DFT results

r²SCAN+rVV10+SOC run on Re1 S1 Te1 [R3m, no. 160] finished: density of states within about 0.2 eV of the Fermi level = 0.778 states/eV per atom, mean Fermi velocity = 2.643 10⁵ m/s